r2SCAN on HSE06 geometries run on baddeleyite-type HfO2, Ta-on-Hf substitution complexed with a C-on-O substitution, charge -2, spin 1/2, on the O site with 4 Hf at a mean 2.20 Å, about C1 symmetry, nucleus: Hf with 7 O at 2.05 to 2.27 Å, 3.4 Å from the atom with the most spin finished: net spin on the atom (in its Voronoi cell) = 0.012 electrons
HSE06 run on ordered Hf0.5Zr0.5O2 (Pc), F-on-O substitution complexed with a F-on-O substitution, polar orthorhombic phase, Hf and Zr in alternate (001) planes, charge +1, spin 1/2, on the O site with 1 Hf and 2 Zr at a mean 2.11 Å and the O site with 2 Hf and 1 Zr at a mean 2.11 Å, about C1 symmetry, nucleus: Zr with 7 O at 2.03 to 2.30 Å, 3.47 Å from the atom with the most spin (remark: this charge is never the stable one) finished: net spin on the atom (in its Voronoi cell) = 0.008 electrons, net s spin on the atom (in its PAW sphere) = 0.002 electrons, net d spin on the atom (in its PAW sphere) = 0.006 electrons